compound & case & theory & remark & result \\
\hline
otherwise clean Si(001)-2×1 under −3.0% in-plane strain & reaction SiH3* → SiH2* + H* (decomposition of an adsorbed fragment; the group's H moves to a surface Si atom that is three or more bonds from its site, and its Si atom bonds to a surface Si atom that is two bonds from its site) at the two atoms of one dimer (Si-SiH3 and Si-H), lateral cell area of 2.22 nm² & rev-vdW-DF2//r2SCAN+rVV10 & r2SCAN+rVV10 missed its lab check on barriers; a state with two lone dangling bonds may have a lower, spin-polarized form & activation barrier 0.94 eV; ΔE‡_rev 1.21 eV \\
(101) face of α-cristobalite (SiO$_2$) bearing 4.9 single silanols (≡Si–OH) per square nanometre & reaction O-H* + SiMe3(NHSiMe3) + MeNH2 → O-SiMe3* + SiMe3(NH2) + MeNH2 (first ligand exchange), lateral cell size 1.63 nm² & HSE06-D3(BJ)//r2SCAN+rVV10 & r2SCAN+rVV10 missed its lab check on barriers; a higher saddle may lie on the way; a lower path may exist; the saddle covers only a later part of the step & ΔE‡ relative to the adsorbed reactants 0.90 eV; energy of the transition state with respect to the infinitely separated reactants -0.91 eV; overall barrier height including desorption, max(E$_j$ − E$_i$) over all states i and later states j 1.02 eV \\
Ge(111) with one Br on each top Ge atom & etch step (*Ge)3GeBr + H2O(g) → (*Ge)3Ge(OH) + HBr(g) (H2O replacing Br), A = 1.25 nm² per surface cell & ωB97M-V//r2SCAN+rVV10 & r2SCAN+rVV10 missed its lab check on barriers & reaction barrier with respect to the adsorbed reactant 1.39 eV; E$_{TS}$ relative to the separated reactants 1.25 eV; E$_a$,rev (from the adsorbed products) 0.81 eV; highest overall barrier between any state and a later state, with the desorption step counted 1.39 eV \\
a-Si$_3$N$_4$ surface at coverages of 4.3 nm⁻² for NH$_2$ and 4.3 nm⁻² for NH & etch step (*N)SiF3 + HF(g) + HF(g) → *NH + HF(g) + SiF4(g) (HF breaking the last Si-N back bond, with a second HF as the proton's relay; once the site has reacted with 2 HF; the site also has a dative bond to *NH2), attack on the 1.73 Å bond of Si, initially 1.61, 1.61 and 1.63 Å from its three F neighbours and 1.73 and 2.15 Å from its two N neighbours, 1.16 nm² slab cell & RPBE//r2SCAN+rVV10 & r2SCAN+rVV10 missed its lab check on barriers; a barrierless path may exist; a higher saddle may lie on the way; its edge-sharing tetrahedra may be unusually reactive; one patch of a glass that a learned potential made; one site of one small amorphous model; the relay never takes the proton; the saddle covers only part of the step; the surface is metastable, as it has a lower form & reaction barrier measured from the adsorbed initial state 1.54 eV; E$_{TS}$ (relative to separated reactants) 0.75 eV; reverse barrier height measured from the adsorbed product state 1.91 eV \\